{"formula": "cubic Li", "sg": "Im-3m", "case": "biaxial ε∥ = -4.5%, (001) plane", "observed": "unstrained Li (Im-3m): resistivity = 8.47 μΩ cm (273 K, electrical conductivity); unstrained Li (bcc, Im-3m): resistivity = 8.6 μΩ cm; unstrained Li (phase not stated): electron–phonon coupling constant = 0.45 (point-contact (transport-like) lambda, free-electron model, point-contact spectroscopy)", "xc": "PBEsol", "300 K lattice-scattering resistivity in the basal plane [μΩ-cm]": 10.87, "phonon resistivity ρph parallel to c at T = 300 K [μΩ-cm]": 10.21, "electron-phonon coupling constant λ": 0.438, "conduction-electron mean free path at 300 K [nm]": 10.79}